Q: What does an independent-particle absorption spectrum (r²SCAN+rVV10, shifted to HSE06's gap) give for Cd₁₃Sb₁₀ (P1̄, triclinic) (gap: HSE06, wavelength: 589, thickness: 500)?
A: The computed height of the onset of absorption above the band gap is 0.21 eV, the refractive index at 589 nm is 5.13 and the birefringence at 589 nm is 0.951.